Computed values

Calculations on amorphous HfMgO3 in contact with ML MoTe2 with r2SCAN with hybrid band edges (remark: a learned potential made the glass; this method failed its lab check) yield a conduction band discontinuity (HfMgO3 relative to MoTe2) of 2.432 eV and a valence band discontinuity (hole barrier) of 2.361 eV. Calculations on a NbRh3/AlGaN2(0001) Schottky junction with r2SCAN with HSE06 band edges (remark: this method failed its lab check) yield an n-type barrier height of 2.48 eV and a p-type barrier height of 1.70 eV.